crystal, case, method, calculated band-gap energy [eV]
Li, "(110) thin film, thickness t ≈ 10 Å", DFT (r2SCAN), 0.00